Calculated properties

MgTiF6 (space group #225)
functional: DFT (LDA)
shear modulus (Hill average): 46.16 GPa
Young's modulus (Hill average): 119.1 GPa
elastic constant C11: 237.3 GPa
elastic constant C12: 23.60 GPa
elastic constant C44: 24.21 GPa

SrAuPtSi2 (space group #119)
functional: PET-OMAD-S (machine-learned potential)
lowest optical phonon at the zone centre (negative if imaginary): 62.44 cm⁻¹